DFT results

| Crystal | Symmetry | Case | Method | Remark | Substitution energy [eV] |
|---|---|---|---|---|---|
| La₂Ag₂Al₃ | C2/m, no. 12 | point defect Pb(Al) (5-fold site), site fraction 1/12 | TM | doubtful: it includes the strain energy of another functional's geometry | 0.21 |